| Compound | Space group | System | Functional | Remark | Transverse Lorentz-force magnetoresistance Δρ/ρ (mean over three axes, B × MFP = 100 T nm) [%] | Transverse Lorentz-force magnetoresistance Δρ/ρ (mean over three axes, B × MFP = 1000 T nm) [%] | Longitudinal orbital MR (three-axis average, field × mean free path = 100 T nm) [%] | Longitudinal orbital MR (three-axis average, field × mean free path = 1000 T nm) [%] |
|---|---|---|---|---|---|---|---|---|
| tetragonal ZrCuSiAs | P4/nmm | r2SCAN structure | PBEsol + Boltzmann transport with a constant mean free path | not checked against measurements | 2.4 | 93 | 1.4 | 48 |
| orthorhombic La3Sn5 | Cmcm | r2SCAN structure, axes b < a < c | r²SCAN + Boltzmann transport with a constant mean free path | not checked against measurements | 4.7 | 87 | 2.7 | 39 |
| D1a WNi4 | - | r2SCAN structure | r²SCAN + Boltzmann transport with a constant mean free path | not checked against measurements | 0.93 | 26 | 0.41 | 16 |
| YRh3C | Pm-3m | r2SCAN structure | r²SCAN + Boltzmann transport with a constant mean free path | not checked against measurements | 0.98 | 54 | 0.11 | 1.4 |
| Ir5Sn7 | I4mm | r2SCAN structure | r²SCAN + Boltzmann transport with a constant mean free path | not checked against measurements | 1.3 | 27 | 0.68 | 14 |
| Heusler ScAg2In | - | r2SCAN structure | PBEsol + Boltzmann transport with a constant mean free path | not checked against measurements | 1.3 | 48 | 0.73 | 12 |
| cubic Sc3GaC | Pm-3m | r2SCAN structure | HSE06 + Boltzmann transport with a constant mean free path | not checked against measurements; its Fermi surface is small, so slight doping could change this greatly | 5.4 | 220 | 1.2 | 11 |
| NiBi3 | Pnma | r2SCAN structure, axes b < a < c | HSE06 + Boltzmann transport with a constant mean free path | not checked against measurements; without dispersion, so weakly bound layers or chains may lie too far apart | 3.5 | 77 | 1.6 | 25 |